cubic Ca₃ZnN (space group Pm-3m)
functional: r2SCAN+D3(BJ)-ATM
density of electronic states g(E) within roughly 0.4 eV on either side of the Fermi level: 0.571 states/eV per atom

Pb5S3SeTe (space group Imm2), neutral Pb vacancy (site 1 of 5), 30-atom cell
functional: r2SCAN+rVV10
calculated largest eigenvalue gap in the neighborhood of the Fermi level: 0.749 eV
calculated occupied-unoccupied gap: 0.000 eV

hexagonal Co₃PdNi₂ (space group P-6m2), (11-20)-oriented surface, slab thickness = 6.3 Å
functional: PET-OMat-S (machine-learned potential)
surface energy per unit area: 2.08 J/m²

rhombohedral Co₂NiAl₄ (space group R3m)
functional: DFT-PBEsol
ΔH_f: -0.27 eV atom⁻¹